Calculated properties

Within ωB97M-V/SMD//B3LYP-D4, the wet-etch reaction in which aqueous NH2O⁻ breaks the Ge-Ge bond of germanium modeled as a GeH2(OH)-GeH3 cluster (3 additional explicit water molecules, 1 M etchant, associative mechanism) (remark: this method missed its lab check; ωB97M-V's barriers for Ge and SiGe are far above those from measured etch rates) is found to have a Gibbs energy barrier at 25 °C (largest rise from the reactants or any minimum reached first) of 75.8 kJ/mol, a log10 of the Eyring rate per bond in s⁻¹ (25 °C, 1 mol/L of etchant) of -0.5 and a log10 of the second-order Eyring rate constant per bond in L mol⁻¹ s⁻¹ (25 °C, dilute limit) of -0.5.
Within LC-ωPBE-D3(BJ)/SMD//B3LYP-D4, the aqueous cleavage of the Ge-Ge bond of GeH3-GeH3 (a cluster model of germanium) by NH2O⁻ (3 further explicit waters, etchant at 1 mol/L, direct path with no adduct) (remark: this method missed its lab check; ωB97M-V's barriers for Ge and SiGe are far above those from measured etch rates) is found to have a Gibbs energy barrier at 25 °C (largest rise from the reactants or any minimum reached first) of 126.6 kJ/mol and a log10 of the Eyring rate per bond in s⁻¹ (25 °C, 1 mol/L of etchant) of -9.4.